{"compound": "O-covered Ir(111) (0.25 ML, fcc sites, 2×2)", "system": "surface Ir atom (bonded to 9 Ir, and to C of the adsorbate; 1.1 Å below the adsorbate-free surface's top heavy atom) beside intact adsorbed CoCp(CO)2, coverage 0.98 per nm²", "method": "RPBE ΔSCF on r²SCAN+rVV10 geometries", "remark": "its lab check passed, but had no case like this; partly dissociated, with a bond stretched by over 18%; at best metastable, as a reacted form is lower; a bond of the surface opens", "Fermi-referenced Ir 4f7/2 XPS binding energy calibrated to a single measured peak [eV]": 60.87, "Ir 4f7/2 relative binding energy (substrate line set to zero) [eV]": 0.07}